First-principles data

Compound & Theory & Result \\
\hline
F–Si–(μ-O)–Si(NH)–Cl dimer configuration with +2% applied strain & VASP (PBE, half hole) & O 1s BE shift -0.86 eV; left-atom Si 2p BE shift 1.91 eV \\
HO-Si-CH$_2$-Si(O)-OH dimer structure at ε = −1% & VASP (PBE, half hole) & O 1s BE shift -0.49 eV; left-atom Si 2p BE shift 1.06 eV; right-atom Si 2p core level shift 1.63 eV \\
H$_3$CO–Si–Si(NH)–F surface dimer & r²SCAN ΔSCF with a full core hole & O 1s BE shift -0.41 eV; right-atom Si 2p core level shift 1.26 eV \\
H–Si–O–Si(NH)–H dimers & Quantum ESPRESSO (PBE, equivalent core) & O 1s BE shift -0.49 eV; right-atom Si 2p core level shift 1.44 eV \\
F–Si(O)(O)–S–Si(O)–CH3 dimers at +1% strain & VASP (PBE, half hole) & O 1s BE shift -0.89 eV; right-atom Si 2p core level shift 1.24 eV \\
F–Si(CH$_2$)–O–Si–CH$_3$ surface dimer (ε = +2%) & r²SCAN ΔSCF with a full core hole & O 1s BE shift -0.60 eV; left-atom Si 2p BE shift 1.89 eV; right-atom Si 2p core level shift 1.16 eV \\
H$_2$N-Si-Si-OH dimer structure & VASP (PBE, initial state) & O 1s BE shift 0.21 eV; left-atom Si 2p BE shift 0.26 eV \\
F–Si(O)–Si–H dimer configuration at strain ε = −1% & Quantum ESPRESSO (PBE, equivalent core) & O 1s BE shift -1.18 eV; left-atom Si 2p BE shift 1.55 eV \\
H$_3$C-Si-O-Si(O)(O)-OH dimer structure at a strain of +2% & r²SCAN ΔSCF with a full core hole & O 1s BE shift 1.01 eV; left-atom Si 2p BE shift 1.18 eV; right-atom Si 2p core level shift 3.37 eV \\
HO–Si(NH)–O–Si–SH dimers at +0.5% strain & Quantum ESPRESSO (PBE, equivalent core) & O 1s BE shift 0.14 eV; right-atom Si 2p core level shift 1.54 eV \\
H$_2$P–Si–Si(O)(O)–OH surface dimer & VASP (PBE, half hole) & O 1s BE shift 0.69 eV; left-atom Si 2p BE shift 0.46 eV; right-atom Si 2p core level shift 2.88 eV \\
surface of H$_3$CO–Si–CH$_2$–Si(O)(O)–Br dimers strained by +1% & VASP (PBE, initial state) & O 1s BE shift -0.39 eV; right-atom Si 2p core level shift 1.67 eV \\
Si(NH)–Si dimer bearing HCC on the left and OCH$_3$ on the right (−1% applied strain) & VASP (PBE, initial state) & O 1s BE shift -0.02 eV; left-atom Si 2p BE shift 0.40 eV \\
Br–Si–Si–OH surface dimer under +0.5% strain & r²SCAN ΔSCF with a full core hole & O 1s BE shift -0.22 eV; left-atom Si 2p BE shift 0.65 eV \\
S-bridged dimer structure H$_2$P-Si-S-Si-OH & r²SCAN ΔSCF with a full core hole & O 1s BE shift -0.52 eV; left-atom Si 2p BE shift 0.88 eV; right-atom Si 2p core level shift 1.14 eV \\
H–Si–S–Si(O)–OH dimer structure & VASP (PBE, initial state) & O 1s BE shift -0.17 eV; left-atom Si 2p BE shift 0.22 eV; right-atom Si 2p core level shift 0.89 eV \\
H3C–Si–CH2–Si–OH dimers at −1% strain & Quantum ESPRESSO (PBE, equivalent core) & O 1s BE shift 0.22 eV; left-atom Si 2p BE shift 0.68 eV \\
F–Si–NH–Si–OH surface dimer under −1% strain & VASP (PBE, initial state) & O 1s BE shift -0.61 eV; left-atom Si 2p BE shift 1.04 eV \\
O-bridged dimer structure H$_3$CO-Si-O-Si-SH & VASP (PBE, half hole) & O 1s BE shift 0.15 eV; right-atom Si 2p core level shift 1.33 eV \\
Si–O–Si dimer with H$_2$N– on the left Si atom and –Cl on the right & Quantum ESPRESSO (PBE, equivalent core) & O 1s BE shift -0.69 eV; N 1s BE shift -0.10 eV; left-atom Si 2p BE shift 1.46 eV; right-atom Si 2p core level shift 1.71 eV \\
Si–O–Si(O) dimer terminated by H (left) and OCH$_3$ (right) at +2% strain & VASP (PBE, initial state) & O 1s BE shift -0.39 eV; left-atom Si 2p BE shift 0.40 eV; right-atom Si 2p core level shift 0.73 eV \\
HO–Si(CH2)–O–Si–CCH dimers & Quantum ESPRESSO (PBE, equivalent core) & O 1s BE shift 0.35 eV; right-atom Si 2p core level shift 1.51 eV \\
dimerized surface with H$_2$N–Si–NH–Si(O)–H units & VASP (PBE, half hole) & O 1s BE shift -1.36 eV; left-atom Si 2p BE shift 1.16 eV; right-atom Si 2p core level shift 1.33 eV \\
H$_3$CO-Si-Si(O)(O)-OCH$_3$ dimer configuration at ε = −1% & Quantum ESPRESSO (PBE, equivalent core) & O 1s BE shift 0.04 eV; right-atom Si 2p core level shift 3.02 eV \\
+2%-strained surface with Br-Si-O-Si(NH)(O)-Br dimer units & r²SCAN ΔSCF with a full core hole & O 1s BE shift -0.59 eV; right-atom Si 2p core level shift 2.94 eV \\
H3C–Si–Si–OH dimers at −2% strain & r²SCAN ΔSCF with a full core hole & O 1s BE shift 0.09 eV; left-atom Si 2p BE shift 0.24 eV \\
H2N–Si–Si(O)–OCH3 dimers & r²SCAN ΔSCF with a full core hole & O 1s BE shift -0.04 eV; left-atom Si 2p BE shift 0.52 eV \\
F–Si–O–Si(O)–OH dimer structure & Quantum ESPRESSO (PBE, equivalent core) & O 1s BE shift 0.44 eV; left-atom Si 2p BE shift 2.13 eV; right-atom Si 2p core level shift 2.27 eV \\
HO–Si(O)–O–Si–PH2 dimers at +0.5% strain & r²SCAN ΔSCF with a full core hole & O 1s BE shift -0.27 eV; right-atom Si 2p core level shift 1.26 eV \\
H$_3$C-Si-Si(O)(O)-NH$_2$ dimer configuration at ε = −1% & VASP (PBE, half hole) & O 1s BE shift -0.50 eV; left-atom Si 2p BE shift 0.58 eV \\
H$_3$CO–Si–Si(O)(O)–OH surface dimer & VASP (PBE, initial state) & O 1s BE shift -0.03 eV; left-atom Si 2p BE shift 0.46 eV; right-atom Si 2p core level shift 1.49 eV \\
H–Si–O–Si(O)(O)–OCH3 dimers at +2% strain & VASP (PBE, initial state) & O 1s BE shift -0.26 eV; left-atom Si 2p BE shift 0.50 eV; right-atom Si 2p core level shift 1.57 eV \\